DFT results

formula & space group & case & functional & formation energy [eV/atom] & experimental value \\
\hline
WMn$_{3}$O$_{6}$ & R-3 & - & r2SCAN & -2.12 & - \\
Ir2Ga & C2/m & - & r2SCAN & -0.22 & - \\
GaBiO$_{3}$ & P4mm & - & r²SCAN+rVV10 & -1.74 & - \\
La$_{2}$BaO$_{4}$ & R3m & - & HSE06 & -3.21 & - \\
K4V2O7 & P212121 & - & r2SCAN & -2.47 & - \\
calcium iridate (CaIrO$_{3}$) & R-3 & NM calculation & r2SCAN & -1.77 & - \\
La$_{3}$Li$_{3}$Sb$_{4}$ & I-43d & - & r2SCAN & -1.04 & - \\
TcSnBi$_{14}$As$_{8}$S$_{12}$ & P3m1 & - & r2SCAN & -0.18 & - \\
V$_{4}$Si$_{4}$O$_{13}$ & P-1 & - & r²SCAN+U & -2.73 & - \\
K3NaZr2Te6 & C2/m & - & r²SCAN+rVV10 & -1.21 & - \\
BaGeC & Cmcm & - & r2SCAN & -0.50 & - \\
Cu$_{4}$S$_{3}$ & R-3m & - & r2SCAN & -0.25 & - \\
SnLu$_{2}$S$_{4}$ & Fd-3m & - & r²SCAN+rVV10 & -1.73 & - \\
Pd$_{3}$Zr & P6$_{3}$/mmc & - & r2SCAN & -0.83 & - \\
Ba3Ag4 & R-3 & - & r²SCAN+rVV10 & -0.18 & - \\
ReScN$_{3}$ & R3c & NM calculation & r2SCAN & -0.77 & - \\
MnCsN$_{2}$ & Fd-3m & - & r2SCAN & -0.33 & - \\
NaLa7Ta7IO32 & P1 & - & r²SCANh & -3.19 & - \\
post-aragonite strontium carbonate & Pmmn & - & r²SCAN+rVV10 & -2.43 & SrCO3 (Pnma): formation enthalpy -1220.1 kJ/mol (298 K) \\
AgBa$_{2}$LiSe$_{2}$F$_{2}$ & P-4m2 & - & HSE06 & -2.43 & - \\
Ge$_{2}$O$_{3}$ & R-3c & - & r2SCAN & -1.51 & - \\
Ag$_{2}$Ca$_{6}$SbTe$_{9}$ & P-31m & - & r2SCAN & -1.22 & - \\
Bi$_{3}$SbTe$_{6}$ & R-3m & - & r²SCAN+rVV10 & -0.24 & - \\
Nb2MoReAu2 & P4mm & - & r2SCAN & -0.05 & - \\